Computed values

According to r2SCAN with independent particles and G0W0's gap, where absorption reaches 1 per μm, Ba3LuSb2O9 (Immm) (gap: G0W0, wavelength: 311, thickness: 500) (remark: by direct transitions alone, 0.14 eV above the indirect gap) has a photon energy at which absorption reaches 1 per μm of 3.50 eV.

According to a learned potential, on a structure that the potential relaxed and DFT didn't, Lu₅YPd₄ (P4/mmm) has a volume by a learned potential, on a structure that it relaxed and DFT didn't of 21.93 Å³ per atom, a formation energy by a learned potential, on a structure that it relaxed and DFT didn't of -0.761 eV per atom and an energy above rivals by a learned potential, on a structure that it relaxed and DFT didn't of 27 meV per atom.

At the DFT (r2SCAN) level, Y₂Ir (Pnma) shows a density of 8.37 g/cm³, an energy above competing phases of 27 meV/atom, a cohesive energy of 5.86 eV/atom and a states at Fermi level of 1.00 per eV per atom.

According to r2SCAN+rVV10, SnIBr (Pnma) has a calculated least direct gap of 2.67 eV.